At the r2SCAN with a full core hole level, an O atom (neighbours Ga at 1.80 Å (which has 4 O), Zn at 1.96 Å (4 O), In at 2.16 Å (5 O)) in amorphous InGaZnO4 (cooled at 3 K/ps) (defect-free, quenched sample 1, 1 eV broadening, energy scale calibrated to ZnO's measured peak) (remark: such values missed their lab check; a learned potential made the glass) shows a position of the 5th of 6 absorption peaks at the O K edge of 545.4 eV and a position of the 6th of 6 absorption peaks at the O K edge of 547.1 eV. At the CCSD(T)//ωB97X-D3(BJ) level, dissociative electron attachment to gas-phase Co(SiH3)(CO) forming SiH3⁻ and Co(CO) (remark: not checked against measurements) shows a reaction threshold energy from thermochemistry at 0 K of 1.28 eV.